Simulation summary

r²SCAN+rVV10 gives the reaction H2O(g) → O(surface) + H2(g) on O adsorbed on clean Nb(110), coverage 4.3 nm⁻² (lateral cell area of 0.92 nm²) (remark: this method missed its lab check) an average reaction energy from zero to this coverage of -2.76 eV. HSE06//r²SCAN+rVV10 predicts that the reaction H(surface) + 1/2 I2(g) → I(surface) + 1/2 H2(g) on Si(110), with one H on each top Si atom, after replacing 2.4 H per nm² by I (1.25 nm² cell) (remark: r2SCAN+rVV10 missed its lab check on metals) has an average reaction energy from zero to this coverage of -0.69 eV. r²SCAN+rVV10 gives the reaction 1/2 Cl2(g) → Cl(surface) on initially bare Au(100), after adsorbing 8.9 Cl per nm² (1.34 nm² cell) (remark: this method missed its lab check; a rebuilt layer, which a real surface needn't reach) an average reaction energy from zero to this coverage of -1.17 eV and a coverage-averaged reaction energy, 5.9 nm⁻² → this coverage of -0.53 eV. r²SCAN+rVV10 gives the reaction Br(g) → Br(surface) on clean InP(110) surface after uptake of 2.7 Br atoms/nm² (lateral cell area of 1.47 nm²) (remark: this method missed its lab check on metals; a rebuilt layer, which a real surface needn't reach) an average reaction energy from zero to this coverage of -2.99 eV. rev-vdW-DF2//r²SCAN+rVV10 gives the reaction HI(g) → I(surface) + 1/2 H2(g) on restructured form of adsorbate-free C54-TiSi2(001) after adsorbing 0.6 I per nm² (lateral cell area of 1.57 nm²) (remark: not checked against measurements) an average reaction energy from zero to this coverage of -1.93 eV. RPBE//r²SCAN+rVV10 predicts that the reaction 1/2 O2(g) → O(surface) on Ge(100)-(2×1) whose dimer atoms each bear one Cl, after 18.8 O per nm² have adsorbed (lateral cell area of 1.28 nm²) (remark: r2SCAN+rVV10 missed its lab check on metals; a rebuilt layer, which a real surface needn't reach) has an average reaction energy from zero to this coverage of -2.04 eV and a coverage-averaged reaction energy, 12.5 nm⁻² → this coverage of -2.02 eV. rev-vdW-DF2//r²SCAN+rVV10 predicts that the reaction F(g) → F(surface) on F adsorbed on clean W(100), coverage 15.0 nm⁻² (lateral cell area of 0.80 nm²) (remark: r2SCAN+rVV10 missed its lab check; r2SCAN+rVV10's magnetism here may be an artefact) has an average reaction energy from zero to this coverage of -5.36 eV. r²SCAN+rVV10 gives the reaction 1/2 Cl2(g) → Cl(surface) on Cl adsorbed on clean Ir(100), coverage 13.6 nm⁻² (lateral cell area of 1.18 nm²) (remark: this method missed its lab check; a rebuilt layer, which a real surface needn't reach) an average reaction energy from zero to this coverage of -1.59 eV and a coverage-averaged reaction energy, 10.2 nm⁻² → this coverage of -0.58 eV. rev-vdW-DF2//r²SCAN+rVV10 predicts that the reaction HF(g) → HF(surface, split or whole) on rearranged model of free-OH-bearing amorphous SiO2 with HF adsorbed at an areal density of 0.7 nm⁻² (lateral cell area of 1.45 nm²) (remark: not checked against measurements; a rebuilt layer, which a real surface needn't reach; its edge-sharing tetrahedra may be unusually reactive; one patch of a glass that a learned potential made) has an average reaction energy from zero to this coverage of -2.37 eV. r²SCAN+rVV10 gives the reaction O(surface) + H2S(g) → S(surface) + H2O(g) on previously adsorbate-free noncrystalline Al2O3 surface in which 5.4 oxygen atoms per nm² have been exchanged for sulfur (lateral cell area of 1.11 nm²) (remark: not checked against measurements; a rebuilt layer, which a real surface needn't reach; one patch of a glass that a learned potential made) an average reaction energy from zero to this coverage of 0.58 eV and a coverage-averaged reaction energy, 2.7 nm⁻² → this coverage of 0.83 eV. r²SCAN+rVV10 predicts that the reaction O(surface) + 2 HCl(g) → 2 Cl(surface) + H2O(g) on initially bare tetragonal SrTiO3(001), TiO2-ended, after replacing 0.8 O per nm² by 2 Cl each (1.21 nm² cell) (remark: not checked against measurements) has an average reaction energy from zero to this coverage of -2.10 eV. rev-vdW-DF2//r²SCAN+rVV10 gives the reaction H(surface) + HCl(g) → Cl(surface) + H2(g) on H-passivated 4H-SiC(000-1), one H per surface C, after H→Cl exchange of 6.1 atoms per nm² (lateral cell area of 0.98 nm²) (remark: r2SCAN+rVV10 missed its lab check on metals; on the hexagonally stacked one of this polytype's two terraces) an average reaction energy from zero to this coverage of 0.81 eV and a coverage-averaged reaction energy, 3.1 nm⁻² → this coverage of 1.03 eV. RPBE//r²SCAN+rVV10 gives the reaction OH(surface) + HBr(g) → Br(surface) + H2O(g) on reconstructed hydroxylated (0001) surface of hexagonal La2O3 with 10.0 of its OH groups per nm² replaced by bromine (lateral cell area of 1.20 nm²) (remark: not checked against measurements; a rebuilt layer, which a real surface needn't reach) a coverage-averaged reaction energy, 7.5 nm⁻² → this coverage of -0.64 eV. r²SCAN+rVV10 predicts that the reaction O(surface) + F2(g) → 2 F(surface) + 1/2 O2(g) on fluorinated anatase TiO2(101), with 5.2 terminal F and 5.2 bridging F per nm², after replacing 2.6 O per nm² by 2 F each (1.16 nm² cell) (remark: not checked against measurements; a rebuilt layer, which a real surface needn't reach) has an average reaction energy from zero to this coverage of -3.93 eV. r²SCAN+rVV10 predicts that the reaction O(g) → O(surface) on initially bare Si-Co-Si-trilayer-terminated CoSi2(111) after adsorption of 24.6 O per nm² (lateral cell area of 1.10 nm²) (remark: not checked against measurements; a rebuilt layer, which a real surface needn't reach; the slab may be too thin) has an average reaction energy from zero to this coverage of -7.02 eV. RPBE//r²SCAN+rVV10 gives the reaction H2S(g) → S(surface) + H2(g) on S adsorbed on clean Cu(100), coverage 3.9 nm⁻² (lateral cell area of 1.01 nm²) (remark: r2SCAN+rVV10 missed its lab check) an average reaction energy from zero to this coverage of -1.27 eV. rev-vdW-DF2//r²SCAN+rVV10 predicts that the reaction H2O(g) → O(surface) + H2(g) on clean ZrN(100) surface after uptake of 7.2 O atoms/nm² (lateral cell area of 0.84 nm²) (remark: not checked against measurements; a rebuilt layer, which a real surface needn't reach; the slab may be too thin) has an average reaction energy from zero to this coverage of -1.56 eV. rev-vdW-DF2//r²SCAN+rVV10 gives the reaction NH2(surface) + 1/2 Br2(g) → Br(surface) + 1/2 N2(g) + H2(g) on GaN(10-10) with one NH2 on each top Ga and one H on each top N, after 4.1 NH2 per nm² are replaced by Br (lateral cell area of 0.99 nm²) (remark: not checked against measurements) an average reaction energy from zero to this coverage of -0.62 eV. r²SCAN+rVV10 gives the reaction 1/2 N2(g) → N(surface) on clean NiAl(110) surface after uptake of 13.0 N atoms/nm² (lateral cell area of 0.92 nm²) (remark: this method missed its lab check; a rebuilt layer, which a real surface needn't reach; its electronic state is in doubt; r2SCAN+rVV10's magnetism here may be an artefact) an average reaction energy from zero to this coverage of -0.72 eV. rev-vdW-DF2//r²SCAN+rVV10 predicts that the reaction HF(g) → HF(surface, split or whole) on β-phase Si3N4(0001) with 6.0 NH2 and 6.0 NH per nm² and 5.3 HF per nm² adsorbed on it (lateral cell area of 1.50 nm²) (remark: not checked against measurements) has an average reaction energy from zero to this coverage of -1.21 eV and a coverage-averaged reaction energy, 4.0 nm⁻² → this coverage of -1.35 eV. rev-vdW-DF2//r²SCAN+rVV10 gives the reaction HBr(g) → HBr(surface, split or whole) on rearranged, initially bare monoclinic ZrO2(001) surface at an adsorbed HBr coverage of 2.8 nm⁻² (lateral cell area of 1.07 nm²) (remark: not checked against measurements; a rebuilt layer, which a real surface needn't reach) an average reaction energy from zero to this coverage of -1.89 eV and a coverage-averaged reaction energy, 0.9 nm⁻² → this coverage of -1.55 eV. RPBE//r²SCAN+rVV10 predicts that the reaction 1/2 O2(g) → O(surface) on diamond(111), with one H on each top C atom, after adsorbing 1.1 O per nm² (0.88 nm² cell) (remark: r2SCAN+rVV10 missed its lab check on metals) has an average reaction energy from zero to this coverage of -1.20 eV. RPBE//r²SCAN+rVV10 predicts that the reaction F(g) → F(surface) on initially bare GaAs(110), after adsorbing 1.5 F per nm² (1.35 nm² cell) (remark: r2SCAN+rVV10 missed its lab check on metals; a rebuilt layer, which a real surface needn't reach) has an average reaction energy from zero to this coverage of -3.83 eV. rev-vdW-DF2//r²SCAN+rVV10 gives the reaction 1/2 I2(g) → I(surface) on initially bare Rh(111), after adsorbing 12.1 I per nm² (0.75 nm² cell) (remark: r2SCAN+rVV10 missed its lab check; a rebuilt layer, which a real surface needn't reach; r2SCAN+rVV10's magnetism here may be an artefact) an average reaction energy from zero to this coverage of -1.09 eV and a coverage-averaged reaction energy, 8.0 nm⁻² → this coverage of -0.39 eV. RPBE//r²SCAN+rVV10 gives the reaction 1/2 N2(g) → N(surface) on initially clean NiSi(010) (Pnma setting, b the shortest axis) after adsorption of 10.6 N/nm² (lateral cell area of 1.13 nm²) (remark: not checked against measurements; a rebuilt layer, which a real surface needn't reach; the starting surface has a lower form) an average reaction energy from zero to this coverage of -0.29 eV and a coverage-averaged reaction energy, 7.1 nm⁻² → this coverage of 0.22 eV. r²SCAN+rVV10 predicts that the reaction HCl(g) → HCl(surface, split or whole) on initially clean rutile GeO2(110) with 3.7 adsorbed HCl molecules per nm² (lateral cell area of 1.07 nm²) (remark: not checked against measurements; sensitive to the slab's thickness) has an average reaction energy from zero to this coverage of -1.62 eV and a coverage-averaged reaction energy, 2.8 nm⁻² → this coverage of -1.10 eV. r²SCAN+rVV10 predicts that the reaction 1/2 F2(g) → F(surface) on initially bare Ag(111), after adsorbing 4.6 F per nm² (0.86 nm² cell) (remark: this method missed its lab check) has an average reaction energy from zero to this coverage of -2.88 eV and a coverage-averaged reaction energy, 3.5 nm⁻² → this coverage of -2.84 eV. rev-vdW-DF2//r²SCAN+rVV10 gives the reaction HF(g) → HF(surface, split or whole) on rearranged form of fluorinated wurtzite ZnO(10-10), with F, after adsorbing 4.5 HF per nm² (1.34 nm² cell) (remark: not checked against measurements; a rebuilt layer, which a real surface needn't reach) an average reaction energy from zero to this coverage of -0.82 eV and a coverage-averaged reaction energy, 3.0 nm⁻² → this coverage of -1.19 eV. rev-vdW-DF2//r²SCAN+rVV10 predicts that the reaction 1/2 F2(g) → F(surface) on F/c-TaN(100) (cubic phase) with 7.8 F atoms nm⁻² adsorbed on the originally clean surface (lateral cell area of 0.77 nm²) (remark: not checked against measurements; r2SCAN+rVV10's magnetism here may be an artefact; the starting surface has a lower form) has an average reaction energy from zero to this coverage of -4.46 eV and a coverage-averaged reaction energy, 5.2 nm⁻² → this coverage of -4.30 eV. r²SCAN+rVV10 gives the reaction HCl(g) → Cl(surface) + 1/2 H2(g) on Si0.5Ge0.5(100)-p(2×2) buckled dimers + 9.8 Cl/nm² (adsorbed on the bare surface) (lateral cell area of 1.23 nm²) (remark: this method missed its lab check on metals; a rebuilt layer, which a real surface needn't reach; one random arrangement of the alloy) an average reaction energy from zero to this coverage of -1.29 eV. r²SCAN+rVV10 gives the reaction Cl(g) → Cl(surface) on Cl adsorbed on clean Ta(110), coverage 9.8 nm⁻² (lateral cell area of 0.92 nm²) (remark: this method missed its lab check) an average reaction energy from zero to this coverage of -4.71 eV. RPBE//r²SCAN+rVV10 gives the reaction N(surface) + 3/2 F2(g) → 3 F(surface) + 1/2 N2(g) on initially clean (100) surface of NbN after 1.3 N per nm² have each been replaced by 3 F (lateral cell area of 0.78 nm²) (remark: not checked against measurements) an average reaction energy from zero to this coverage of -10.82 eV.